DFT results

According to HSE06 on r²SCAN geometries, a Ga atom (bonded to 4 O; 3.50 Å from the defect) at interstitial H (charge +1; as a hydroxyl; nearest metals Zn at 2.5 Å, Zn at 2.6 Å, In at 2.7 Å, Zn at 2.9 Å and Zn at 3.0 Å) in amorphous InGaZnO4 (cooled at 3 K/ps) (remark: such values missed their lab check; a learned potential made the glass) has a gallium-71 quadrupolar coupling C_Q of -5.3 MHz.